Calculated properties

Within rev-vdW-DF2, the reaction Ti(CH3)2Cp2(g) + SiH3CH3(g) → TiSi(s) + 16/7 CpH(g) + H2(g) + 11/7 CH4(g) (remark: this method missed its lab check, putting depositions too far uphill) is found to have an electronic reaction energy ΔE<sub>r</sub> of 0.26 eV, a Gibbs free energy change at 200 °C for gaseous reactants and products each at 1 bar of -1.57 eV, a Gibbs free energy change at 300 °C for gaseous reactants and products each at 1 bar of -1.94 eV and a Gibbs free energy change at 400 °C for gaseous reactants and products each at 1 bar of -2.29 eV. the reaction Ir(hfac)(CO)2(g) + 8 O3(g) + 5/2 H2(g) → Ir(s) + 5 CO2(g) + 2 CO(g) + 8 O2(g) + 6 HF(g) (hfac: hexafluoroacetylacetonate) was studied in rev-vdW-DF2 (remark: this method missed its lab check, putting depositions too far uphill), where its electronic reaction energy ΔE<sub>r</sub> equals -28.65 eV, its Gibbs free energy change at 200 °C for gaseous reactants and products each at 1 bar equals -35.27 eV, its Gibbs free energy change at 300 °C for gaseous reactants and products each at 1 bar equals -36.69 eV and its Gibbs free energy change at 400 °C for gaseous reactants and products each at 1 bar equals -38.09 eV. Within r²SCAN+rVV10//rev-vdW-DF2, the reaction Mo(C<sub>6</sub>H<sub>6</sub>)<sub>2</sub>(gas) + 4 SiHCl<sub>3</sub>(gas) ⟶ MoSi<sub>2</sub>(solid) + 2 C<sub>6</sub>H<sub>6</sub>(gas) + 2 SiCl<sub>4</sub>(gas) + 4 HCl(gas) (remark: this method missed its lab check, putting depositions too far uphill) is found to have an electronic reaction energy ΔE<sub>r</sub> of 0.20 eV. the reaction [RhCl(CO)2]2(g) → 2 Rh(s) + 2 C(s) + 2 CO2(g) + Cl2(g) was studied in rev-vdW-DF2 (remark: this method missed its lab check, putting depositions too far uphill), where its electronic reaction energy ΔE<sub>r</sub> equals -0.03 eV, its Gibbs free energy change at 200 °C for gaseous reactants and products each at 1 bar equals -0.90 eV, its Gibbs free energy change at 300 °C for gaseous reactants and products each at 1 bar equals -1.07 eV and its Gibbs free energy change at 400 °C for gaseous reactants and products each at 1 bar equals -1.24 eV. Within optB88-vdW//rev-vdW-DF2, the reaction Co(tmeda)Cl2(g) + CH3CH(CH3)OH(g) → Co(s) + tmeda(g) + CH3C(CH3)O(g) + 2 HCl(g) (tmeda: tetramethylethylenediamine) (remark: this method missed its lab check, putting depositions too far uphill) is found to have an electronic reaction energy ΔE<sub>r</sub> of 1.58 eV, a Gibbs free energy change at 200 °C for gaseous reactants and products each at 1 bar of -0.15 eV, a Gibbs free energy change at 300 °C for gaseous reactants and products each at 1 bar of -0.44 eV and a Gibbs free energy change at 400 °C for gaseous reactants and products each at 1 bar of -0.73 eV. the reaction Cu(hfac)(cod)(g) + 3 AlH3(N(CH3)3)(g) → CuAl2(s) + AlH2(hfac)(g) + cod(g) + 3 N(CH3)3(g) + 7/2 H2(g) (cod: 1,5-cyclooctadiene, hfac: hexafluoroacetylacetonate) was studied in optB88-vdW//rev-vdW-DF2 (remark: this method missed its lab check, putting depositions too far uphill), where its electronic reaction energy ΔE<sub>r</sub> equals -0.95 eV, its Gibbs free energy change at 200 °C for gaseous reactants and products each at 1 bar equals -3.93 eV, its Gibbs free energy change at 300 °C for gaseous reactants and products each at 1 bar equals -4.50 eV and its Gibbs free energy change at 400 °C for gaseous reactants and products each at 1 bar equals -5.08 eV. PtF<sub>6</sub>(g) + 3/2 Si<sub>2</sub>H<sub>6</sub>(g) → Pt(s) + 3 SiF<sub>2</sub>(g) + 9/2 H<sub>2</sub>(g) was studied in rev-vdW-DF2 (remark: this method missed its lab check, putting depositions too far uphill), where its electronic reaction energy ΔE<sub>r</sub> equals -12.03 eV, its Gibbs free energy change at 200 °C for gaseous reactants and products each at 1 bar equals -15.43 eV, its Gibbs free energy change at 300 °C for gaseous reactants and products each at 1 bar equals -16.08 eV and its Gibbs free energy change at 400 °C for gaseous reactants and products each at 1 bar equals -16.72 eV. Within RPBE//rev-vdW-DF2, the reaction Ni(iPr-dad)2(g) + 38 O3(g) → Ni(s) + 12 CO2(g) + 4 HCN(g) + 38 O2(g) + 14 H2O(g) (iPr-dad: 1,4-diisopropyl-1,4-diazabutadiene) (remark: this method missed its lab check, putting depositions too far uphill) is found to have an electronic reaction energy ΔE<sub>r</sub> of -128.42 eV, a Gibbs free energy change at 200 °C for gaseous reactants and products each at 1 bar of -149.07 eV, a Gibbs free energy change at 300 °C for gaseous reactants and products each at 1 bar of -153.39 eV and a Gibbs free energy change at 400 °C for gaseous reactants and products each at 1 bar of -157.62 eV.